Within HSE, the H interstitial paired with Ga substituting for Sn in cassiterite (SnO2) (charge +1, spin 1/2, about C1 symmetry, nucleus: Sn with 6 O at 2.06 to 2.07 Å, 4.77 Å from the atom with the most spin) (remark: the isotropic part lacks core polarization) is found to have a smallest-magnitude principal value of the ¹¹⁹Sn hyperfine tensor of 12.3 MHz, an intermediate-magnitude principal value of the ¹¹⁹Sn hyperfine tensor of 14.7 MHz and a principal ¹¹⁹Sn hyperfine coupling constant of largest magnitude of 14.8 MHz.